Simulation summary

When BaCuCrTe3 (P21/m) is calculated with DFT (r2SCAN), the mean distance from Te to its 3 nearest neighbours is 2.740 Å.
We ran r²SCAN+rVV10 on Bi3GaS3Te3 (Pm) and found that its mean distance from Te to its 3 nearest neighbours is 2.976 Å.
When NbSn2PtTe8 (P2/m) is calculated with r²SCAN+D3(BJ), the mean distance from Te to its 3 nearest neighbours is 2.863 Å.
We ran r²SCAN+D3(BJ) on Ta3TeSe5 (Cm) and found that its mean distance from Te to its 3 nearest neighbours is 2.857 Å and its mean distance from Se to its 3 nearest neighbours is 2.592 Å.
We ran r²SCAN+D3(BJ) on NbSn$_{2}$PtTe$_{7}$Se (Pm) and found that its mean distance from Te to its 3 nearest neighbours is 2.862 Å and its mean distance from Se to its 3 nearest neighbours is 2.673 Å.
When Bi$_{2}$TeSe$_{2}$ (Cm) is calculated with r²SCAN+D3(BJ), the mean distance from Te to its 3 nearest neighbours is 3.027 Å and the mean distance from Se to its 3 nearest neighbours is 2.972 Å.
When Ba$_{4}$Sn$_{3}$TeS$_{12}$ (Pm) is calculated with DFT (PBEsol), the mean distance from Te to its 3 nearest neighbours is 2.533 Å and the mean distance from Sn to its 3 nearest neighbours is 2.526 Å.
When Cs$_{3}$Bi$_{3}$S$_{3}$TeSe$_{2}$ (Cm) is calculated with hybrid DFT (HSE06), the mean distance from Te to its 3 nearest neighbours is 3.126 Å and the mean distance from Se to its 3 nearest neighbours is 2.957 Å.
When Pb$_{3}$Hg$_{3}$SeTe$_{5}$ (Cm) is calculated with DFT (r2SCAN), the mean distance from Te to its 3 nearest neighbours is 2.949 Å.
We ran DFT (r2SCAN) on Hf$_{5}$Te$_{4}$Se$_{4}$ (C2/m) and found that its mean distance from Te to its 3 nearest neighbours is 2.852 Å and its mean distance from Se to its 3 nearest neighbours is 2.720 Å.
We ran rev-vdW-DF2 on In$_{2}$Sb$_{4}$TeSe$_{7}$ (Pm) and found that its mean distance from Te to its 3 nearest neighbours is 2.999 Å and its mean distance from Se to its 3 nearest neighbours is 2.887 Å.
We ran rev-vdW-DF2 on Al$_{2}$Ga$_{6}$TeS$_{5}$Se$_{2}$ (Cm) and found that its mean distance from Te to its 3 nearest neighbours is 2.615 Å and its mean distance from S to its 3 nearest neighbours is 2.379 Å.